titanium vanadium carbide Ti<sub>2</sub>V<sub>3</sub>C<sub>4</sub> (C2/m) / DFT (r2SCAN) / volume 10.3 Å³ per atom
intermetallic La<sub>5</sub>Ag<sub>4</sub>Sn(101) slab (P4/mmm), 14.6 Å thick / HISS / WF 3.25 eV